First-principles data

Sb_S defect in a free-standing 2H-MoS$_{2}$ monolayer
functional: r2SCAN+rVV10
lowest-energy charge state for a mid-gap Fermi level: -1 e